DFT results

α-cristobalite SiO2(101) surface with 4.9 single silanol groups per nm², band of the torsion of OH bonded to Si (the 3rd highest in wavenumber of 3 such; one mode per cell) at the reacting site after the step O-Mo(NMe2)3* → O-MoH(NMe2)2* + MeN=CH2 (earlier: Mo(NMe2)4 binds at O-H and loses NMe2 as HNMe2), slab model with a cell area of 1.6 nm²; PBEsol (remark: not checked against measurements; the product may have lower forms); infrared intensity (per cell, field normal to the surface) 0.1 km/mol
Nb2O5 glass, reaction Nb-O + H2S → Nb-SH + H-O of one molecule with one Nb-O bond, pre-reaction complex at a representative 2.01 Å Nb–O bond, attacked Nb coordinated by 5 O, leaving O by 2 Nb at 141° to that bond; r²SCAN+rVV10 (remark: a learned potential made the glass; other bonds change too); distance from the attacked Nb to the leaving O 2.02 Å; distance from the attacked Nb to the molecule's S 4.09 Å; distance from the molecule's S to the transferred H 1.34 Å; distance from the leaving O to the transferred H 4.39 Å
silicon (111) with a full monolayer of OH, one on each top-layer atom, etch step (*Si)3Si(OH) + HCl(g) → (*Si)3SiCl + H2O(g) (HCl replacing OH), lateral cell size: 1.15 nm²; HSE06-D3(BJ)//r²SCAN+rVV10 (remark: not checked against measurements; a proton is already shared or passed in the adsorbed state); adsorption energy before reaction (negative if bound) -0.54 eV
reaction Rh(EtCp)(cod)* → Rh(EtCp)* + cod* on Rh(111) precovered with 10.2 H per nm², 1.57 nm² cell, cod: 1,5-cyclooctadiene; r²SCAN+rVV10//rev-vdW-DF2 (remark: the same calculation in rev-vdW-DF2 missed its lab check on clean surfaces' barriers; DFT didn't follow the whole path; the slab's lower magnetic state isn't used; the clean surface's value is doubtful); energy of the transition state less that on the clean surface, both relative to the gas 0.09 eV
Ir₁ on 3% biaxially strained (tensile) monolayer WSe2; r²SCAN+rVV10 (remark: this method missed its lab check on barriers); hopping diffusion barrier in the easiest direction 1.277 eV
surface-bound CH3CH(CH3)NCHCH on aluminum-terminated NiAl(100); rev-vdW-DF2 (remark: this method missed its lab check); formation energy (against CH4(g), NH3(g) and H2(g)) 2.48 eV
cyclo-CH2CH2CH2CH2CH2CH adsorbed on the Si/Ti-terminated Ti5Si3(0001) surface; rev-vdW-DF2 (remark: the program warned about an electronic state); net Bader charge on the adsorbate -0.61 e; work function change on adsorption (one adsorbate per 1.44 nm²) -0.75 eV; highest harmonic wavenumber of the adsorbate 2979 cm-1
adatom of H on free-standing monolayer ZrNCl (β); HSE06 (remark: depends on the cell's size; the carrier is lower when delocalised; the same atoms are lower as another defect; such values missed their lab check); transition level above valence band (0/-1) 3.12 eV; transition level below conduction band (0/-1) -0.23 eV; transition level relative to the vacuum level (0/-1) -4.31 eV
elementary step HCOOH* → CHOH* + O* on EtCp-covered Ir(111) (1.9 EtCp nm⁻²), periodic surface cell of 1.61 square nanometres; rev-vdW-DF2 (remark: this method missed its lab check on clean surfaces' barriers); activation barrier from the adsorbed reactant 0.80 eV; reverse activation barrier from the separately adsorbed products 0.61 eV
RuCl2(CO)3 adsorbed on Ru(0001) with an Zn precoverage of 15.7 nm⁻², periodic surface cell of 1.59 square nanometres; rev-vdW-DF2 (remark: it may split as it lands); net Bader charge on the adsorbate -0.77 e; work function change on adsorption 0.11 eV; highest harmonic wavenumber of the adsorbate 2047 cm-1
dissociation of adsorbed HI into adsorbed H and I on Al-terminated Ni2Al3(10-11); harmonic transition-state theory on optB88-vdW//rev-vdW-DF2 (remark: the same calculation in rev-vdW-DF2 missed its lab check on barriers; the saddle is mainly another motion than the bond's breaking); log10 of the forward rate constant in s⁻¹ (200 °C) 12.3; log10 of the forward rate constant in s⁻¹ (300 °C) 12.3; log10 of the forward rate constant in s⁻¹ (400 °C) 12.3; log10 of the backward rate constant in s⁻¹ (300 °C, per site at unit coverages) -7.1; log10 of the reaction probability per collision from the gas (300 °C) 0.0
rock-salt magnesium oxide, sulfur-on-oxygen substitution (S_{O}), charge +1, spin 1/2, about D2h symmetry, nucleus: Mg with 5 O at 1.94 to 2.14 Å and 1 S at 2.32 Å, 2.32 Å from the atom with the most spin, mean of 4 alike; HSE06 (remark: the isotropic part lacks core polarization); isotropic ²⁵Mg hyperfine coupling a 1.94 MHz; axial ²⁵Mg hyperfine coupling b (A∥ = a + 2b) -0.59 MHz
zinc-blende ZnS(110), with one H2S for each top Zn, a third of them split into SH and H, reaction S-H* + AlMe3 → S-AlMe2* + CH4 (first ligand exchange), 1.22 nm² simulation cell; ωB97M-V//r²SCAN+rVV10 (remark: not checked against measurements; the reference surface relaxed to a lower form); adsorption energy before reaction (negative if bound) -1.00 eV; reaction energy (from the separated reactants to the separated products) -2.57 eV; reaction energy (from the separated reactants to the adsorbed products, before desorption) -2.77 eV; desorption energy of the gaseous product 0.20 eV
AlSb [F-43m], interstitial O, neutral; PBEsol (partly with r²SCAN force constants) + T-matrix and Boltzmann transport (remark: the same calculation in r2SCAN missed its lab check; from a small supercell, whose images affect the defect strongly; rough, as an atom is too loosely held to be harmonic); lattice thermal conductivity at 300 K (1e17 defects/cm³) 40.7 W/(m K); lattice thermal conductivity at 300 K (1e18 defects/cm³) 40.1 W/(m K); lattice thermal conductivity at 300 K (1e19 defects/cm³) 36.0 W/(m K); lattice thermal conductivity at 300 K (1e20 defects/cm³) 22.2 W/(m K); lattice thermal conductivity at 300 K (1e21 defects/cm³) 8.67 W/(m K)
non-crystalline In–Ga–Zn oxide with [In]:[Ga]:[Zn] = 1:3:2, Ga atom (bonded to 4 O; 3.55 Å from the defect) at an O vacancy (charge +2; the missing O was bonded to 1 In, 1 Ga and 2 Zn; nearest metals Ga at 1.9 Å, Zn at 2.3 Å, Zn at 2.3 Å, In at 2.8 Å and Zn at 3.4 Å); r2SCAN (remark: such values missed their lab check; a learned potential made the glass); quadrupole coupling C_Q of ⁷¹Ga -13.8 MHz; field-gradient asymmetry η 0.86
amorphous In-Ga-Zn oxide (In:Ga:Zn = 1:3:6), O atom (neighbours Ga at 1.88 Å (which has 4 O), Zn at 2.06 Å (4 O), Zn at 2.09 Å (4 O), In at 2.17 Å (5 O); 2.38 Å from the defect) at an O vacancy (charge +2; the missing O was bonded to 1 Ga and 3 Zn; nearest metals Zn at 2.2 Å, Ga at 2.3 Å, Zn at 2.5 Å, Zn at 2.6 Å and Ga at 3.1 Å), 1 eV broadening, energy scale calibrated to ZnO's measured peak; LAK with a full core hole on r²SCAN geometries (remark: not checked against measurements; a learned potential made the glass; includes a lasting rearrangement of the glass); peak cross-section of the O K-edge absorption (1st of 4 peaks) 1.30 Mb; peak cross-section of the O K-edge absorption (2nd of 4 peaks) 0.77 Mb; peak cross-section of the O K-edge absorption (3rd of 4 peaks) 0.44 Mb; peak cross-section of the O K-edge absorption (4th of 4 peaks) 0.45 Mb